Compound; System; Method; Remark; Core-level B 1s binding-energy shift (relative to B bonded to 3 Cl in gaseous BCl3) [eV]
amorphous InGaZnO4 with 6.9 OH per nm²; B atom (bonded to 3 Cl, and to O of the surface) of intact adsorbed BCl3, coverage 0.86 per nm²; PBEsol ΔSCF on r²SCAN+rVV10 geometries; "not checked against measurements; one small patch, and a learned potential made the glass; the surface is metastable, as it has a lower form; a bond of the surface opens"; -2.53